* asymmetric high-angle Σ27 GB in fcc Ir (35.4°) with (1 -4 1) and (-11 -4 5) terminating planes and interstitial O, site ranked 16 of 123 by stability with a machine-learned interatomic potential (1 = most stable), 1.06 solute atoms/nm²: PBEsol (remark: not checked against measurements; the solute changed the boundary's structure) solute energy relative to that at its most favourable site in bulk Ir (negative values indicate a segregation tendency) -1.74 eV